Computed values

formula & symmetry & theory & result \\
\hline
Cd(C$_{2}$H$_{6}$OS)$_{2}$(SCN)$_{2}$ & P$\bar{1}$ & r²SCAN+rVV10 & n(N 2p) per atom summed over filled states 3.8; normalized first moment of the occupied N 2p projected density of states about the VBM -3.22 eV; n(H 1s) per atom summed over filled states 0.6; normalized first moment of the occupied H 1s projected density of states about the VBM -5.21 eV; n(Cd 4d) per atom summed over filled states 10; normalized first moment of the occupied Cd 4d projected density of states about the VBM -6.79 eV \\
Ti8PdSn2 & C2/m & r²SCAN & n(Ti 3d) per atom summed over filled states 2.9; centroid of the occupied Ti 3d PDOS (E$_{F}$ = 0) -1.32 eV; n(Pd 4d) per atom summed over filled states 9.2; centroid of the occupied Pd 4d PDOS (E$_{F}$ = 0) -3.79 eV; n(Sn 5s) per atom summed over filled states 1.4; centroid of the occupied Sn 5s PDOS (E$_{F}$ = 0) -8.21 eV \\
Tl2PaI4Br2 & C2/m & r²SCAN+rVV10 & n(Tl 6s) per atom summed over filled states 2.0; normalized first moment of the occupied Tl 6s projected density of states about the VBM -5.51 eV; n(Tl 6p) per atom summed over filled states 0.8; n(Pa 6d) per atom summed over filled states 2.4; n(Pa 5f) per atom summed over filled states 1.9; normalized first moment of the occupied Pa 5f projected density of states about the VBM -1.08 eV \\
MnPdPtZn intermetallic & I$\bar{4}$m2 & r²SCAN & n(Mn 3d) per atom summed over filled states 5.5; centroid of the occupied Mn 3d PDOS (E$_{F}$ = 0) -3.46 eV; n(Pd 4d) per atom summed over filled states 9.5; centroid of the occupied Pd 4d PDOS (E$_{F}$ = 0) -3.54 eV; n(Pt 5d) per atom summed over filled states 9.2; centroid of the occupied Pt 5d PDOS (E$_{F}$ = 0) -3.71 eV \\
FeBa$_{3}$Ge$_{5}$O$_{14}$ & C2 & r²SCAN+U & n(Ge 4p) per atom summed over filled states 1.0; normalized first moment of the occupied Ge 4p projected density of states about the VBM -6.29 eV; n(O 2p) per atom summed over filled states 5.0; normalized first moment of the occupied O 2p projected density of states about the VBM -4.56 eV \\
Rb2HgSnTe4 & I-42m & r²SCAN+rVV10 & n(Rb 4p) per atom summed over filled states 6.0; normalized first moment of the occupied Rb 4p projected density of states about the VBM -10.94 eV; n(Hg 5d) per atom summed over filled states 10; normalized first moment of the occupied Hg 5d projected density of states about the VBM -6.32 eV; n(Sn 5s) per atom summed over filled states 1.4; normalized first moment of the occupied Sn 5s projected density of states about the VBM -7.50 eV \\
KHgCo2Cl8 & P-1 & r²SCAN+U+rVV10 & n(K 3p) per atom summed over filled states 6.0; normalized first moment of the occupied K 3p projected density of states about the VBM -12.11 eV; n(Hg 5d) per atom summed over filled states 10; normalized first moment of the occupied Hg 5d projected density of states about the VBM -5.47 eV; n(Co 3d) per atom summed over filled states 7.1; normalized first moment of the occupied Co 3d projected density of states about the VBM -3.49 eV \\
NbMoIrPt intermetallic & Pmmm & r²SCAN & n(Nb 4d) per atom summed over filled states 4.2; centroid of the occupied Nb 4d PDOS (E$_{F}$ = 0) -2.94 eV; n(Mo 4d) per atom summed over filled states 5.2; centroid of the occupied Mo 4d PDOS (E$_{F}$ = 0) -2.65 eV; n(Ir 5d) per atom summed over filled states 7.9; centroid of the occupied Ir 5d PDOS (E$_{F}$ = 0) -3.37 eV \\
Ga$_{2}$ZnTe$_{2}$S$_{2}$ & C2 & r²SCAN+rVV10 & n(Zn 3d) per atom summed over filled states 10; normalized first moment of the occupied Zn 3d projected density of states about the VBM -7.05 eV; n(Ga 4s) per atom summed over filled states 1.1; normalized first moment of the occupied Ga 4s projected density of states about the VBM -7.65 eV; n(Ga 4p) per atom summed over filled states 1.8; n(Te 5s) per atom summed over filled states 1.7 \\
LiUO$_{2}$(AsO$_{4}$)·4H$_{2}$O & P4/n & r²SCAN+rVV10 & n(As 4s) per atom summed over filled states 0.6; normalized first moment of the occupied As 4s projected density of states about the VBM -8.19 eV; n(As 4p) per atom summed over filled states 1.2; normalized first moment of the occupied As 4p projected density of states about the VBM -4.61 eV; n(O 2p) per atom summed over filled states 4.8; normalized first moment of the occupied O 2p projected density of states about the VBM -2.56 eV \\
Sc$_{2}$CuIn$_{8}$ intermetallic & P4/mmm & r²SCAN & n(Sc 3d) per atom summed over filled states 2.0; centroid of the occupied Sc 3d PDOS (E$_{F}$ = 0) -1.85 eV; n(Cu 3d) per atom summed over filled states 9.7; centroid of the occupied Cu 3d PDOS (E$_{F}$ = 0) -3.80 eV; n(In 5s) per atom summed over filled states 1.1; centroid of the occupied In 5s PDOS (E$_{F}$ = 0) -5.78 eV \\
YbGa & Pm-3m & r²SCAN & n(Ga 4p) per atom summed over filled states 2.0; centroid of the occupied Ga 4p PDOS (E$_{F}$ = 0) -1.84 eV \\